Within PET-OMat-S (machine-learned potential), ZrRhGa (10-10) in P-62m (d_slab = 6.2 Å) is found to have a surface formation energy of 1.74 J/m². CsAgS3 (001) in C2/c (d_slab = 10.3 Å) was studied in r2SCAN+D3(BJ), where its surface formation energy equals 0.26 J/m². Cd2HgS2Te (100) in I-4m2 (d_slab = 4.3 Å) was studied in r²SCAN, where its surface formation energy equals 0.25 J/m². The (001) surface of layered perovskite Sr2RuO4 in I4/mmm (19.0 Å film) was studied in HSE (remark: doubtful: it includes the strain energy of another functional's geometry), where its surface formation energy equals 0.74 J/m². Within GGA-PBEsol, Ca3Al2Ge4 (010) in C2/m (d_slab = 8.2 Å) is found to have a surface formation energy of 0.99 J/m². Sc3SiN (100) in P4/mbm (d_slab = 6.0 Å) was studied in r²SCAN, where its surface formation energy equals 1.45 J/m². Within r2SCAN+SOC, YScPt2 (110) in Fm-3m (d_slab = 7.1 Å) is found to have a surface formation energy of 1.16 J/m². Within PET-OMat-S (machine-learned potential), FeCo4 (110) in I4/m (d_slab = 13.2 Å) is found to have a surface formation energy of 2.52 J/m².